Calculated properties

| Crystal | Symmetry | expt. | Theory | Calculated bandgap [eV] |
|---|---|---|---|---|
| K2Hf3O6(O2) | P21/m | - | r2SCAN0 | 5.00 |
| RbTe2O6 | R-3m | - | r2SCAN meta-GGA | 1.10 |
| CaTa2O4 | Pbcn | - | HSE06 hybrid DFT | 2.23 |
| SOF2 | P21 | - | HSE06+D3 | 7.03 |
| BaCaMgTe3 | Pnma | - | evGW0 | 3.23 |
| Ba2BiAlO6 | Fm-3m | - | HSE06 hybrid DFT | 1.19 |
| ZrTiTe4 | P2/m | - | r2SCAN+rVV10 | 0.00 |
| Lu2W3O12 | P-421m | - | r2SCANh | 5.55 |
| La2MgSiO6 | R-3 | - | DD-r2SCANH with spin-orbit coupling | 6.36 |
| BaYbF4 | I41/amd | - | HSE06 hybrid DFT | 2.16 |
| MgZnGe2As4 | P2221 | - | HSE06 hybrid DFT | 0.00 |
| Sc6Os6Ge3SiB2 | P-6 | - | r2SCAN meta-GGA | 0.00 |
| Ru2ZnIn4Sn | P42/m | - | HSE06 hybrid DFT | 0.50 |
| BaIn2Te2 | R-3m | - | rev-vdW-DF2 | 0.75 |
| AlSiO2N | Cc | - | HSE06 hybrid DFT | 5.97 |
| Ge13Si4 | Fd-3m | - | HSE06 hybrid DFT | 1.58 |
| MgZnO2 | P-4m2 | Mg0.5Zn0.5O (alloy): band gap = 4.5 eV (film, metastable solid solution) | HSE06 hybrid DFT | 3.67 |
| Cs4Sc2S5 | P-1 | - | HSE06 hybrid DFT | 3.40 |
| Ca4MgAl10C10 | R3m | - | HSE06 hybrid DFT | 0.97 |
| Ca2Hg11Pb5 | P3m1 | - | r2SCAN meta-GGA | 0.00 |
| MgHf3S6 | C2/m | - | r2SCAN+rVV10 | 0.00 |
| La2AgSi3 | P-6m2 | - | DFT-LDA | 0.00 |
| Na2N | P4/nmm | - | rev-vdW-DF2 | 0.00 |
| CsWOF6 | Cm | - | HSE06 hybrid DFT | 3.87 |